formula; space group; case; theory; remark; specific surface energy [J/m2]
InAlO3; R3m; (11-20) surface, 8.2 Å film; DFT (PBE); -; 1.2
tetragonal Ni2FeMn(100) surface; I-4m2; d_slab = 7.1 Å; MEAM (force field); -; 2.0
In2NAs; P3m1; (11-20) surface, 3.9 Å film; AM05; doubtful: it includes the strain energy of another functional's geometry; 0.3
tetragonal MnVN(110) surface; I41md; d_slab = 5.6 Å; DFT (PBE); -; 2.2
cubic SnPtS(001) surface; P213; d_slab = 12.2 Å; LAK; doubtful: it includes the strain energy of another functional's geometry; 0.9
hexagonal MoNiP2(10-10) surface; P63/mmc; d_slab = 14.5 Å; PET-OMat-S (machine-learned potential); -; 1.4
orthorhombic AlY2Si2(100) surface; Immm; d_slab = 4.1 Å; PW91; doubtful: it includes the strain energy of another functional's geometry; 1.3
orthorhombic distrontium cuprate(001) surface; Immm; d_slab = 6.3 Å; DFT (PBE); -; 0.6
orthorhombic tantalum pentoxide(010) surface; Pmmn; d_slab = 6.5 Å; r2SCAN meta-GGA; -; 0.8
monoclinic Al5Ag(100) surface; C2/m; d_slab = 21.2 Å; EAM (force field); -; 1.0
trigonal NiCoAs2(11-20) surface; P-3m1; d_slab = 3.6 Å; vdW-DF-C09; doubtful: it includes the strain energy of another functional's geometry; 1.1
Ba2CaMoO6; Fm-3m; (110) surface, 8.8 Å film; r2SCAN meta-GGA; -; 1.1
gallium nitride(10-10) surface; -; d_slab = 11.2 Å; PET-OMAD-S (machine-learned potential); -; 1.7
orthorhombic ruthenium diboride(100) surface; -; d_slab = 11.4 Å; PET-OMat-S (machine-learned potential); -; 2.4
TaW; Cmmm; (010) surface, 13.9 Å film; DFT (PBE); -; 2.7
MoRu; P-6m2; (11-20) surface, 8.2 Å film; DFT (PBEsol); -; 2.9
CdZn4S4Se; R3m; (11-20) surface, 7.8 Å film; DFT (PBEsol); -; 0.4
monoclinic Hf3CN2(100) surface; C2/m; d_slab = 14.6 Å; r2SCAN meta-GGA; doubtful: it includes the strain energy of another functional's geometry; 3.7
tetragonal Sn3Ge2(100) surface; P4/mbm; d_slab = 8.0 Å; PET-MAD-S 1.6 (machine-learned potential); -; 0.3
hexagonal FeCo(11-20) surface; P-6m2; d_slab = 3.7 Å; DFT (PBE); not the ground state; 2.1
tetragonal NbTiHfN3(110) surface; I4mm; d_slab = 4.4 Å; DFT (PBEsol); -; 1.5
monoclinic HZO(100) surface; P21; d_slab = 10.1 Å; DFT (PBE); doubtful: it includes the strain energy of another functional's geometry; 1.8
Ti2Ni2GeSi; P21/m; (010) surface, 3.7 Å film; r2SCAN meta-GGA; -; 2.2
rhombohedral Cu3Ni(11-20) surface; R-3m; d_slab = 3.7 Å; MEAM (force field); -; 1.5
fluorite cadmium fluoride(111) surface; Fm-3m; d_slab = 15.9 Å; PET-MAD-S 1.6 (machine-learned potential); -; 0.5
tetragonal Nb5Te4(001) surface; I4/m; d_slab = 7.3 Å; PET-MAD-S 1.6 (machine-learned potential); -; 1.1
hexagonal CaFI(11-20) surface; P63/mmc; d_slab = 5.5 Å; DFT-LDA; doubtful: it includes the strain energy of another functional's geometry; 0.2
monoclinic Ga2CaC2(110) surface; P2/m; d_slab = 10.2 Å; DFT (PBE); -; -0.1
rhombohedral InScO3(10-11) surface; R-3; d_slab = 13.2 Å; MACE-MPA-0 (machine-learned potential); -; 1.6
orthorhombic AlGa4Sb5(100) surface; Imm2; d_slab = 8.7 Å; r2SCAN meta-GGA; -; 0.6
GaAlN2; Pmn21; (100) surface, 6.3 Å film; DFT (PBE); -; 1.9
rhombohedral ZrMg(11-20) surface; R-3m; d_slab = 6.1 Å; DFT-LDA; doubtful: it includes the strain energy of another functional's geometry; 1.5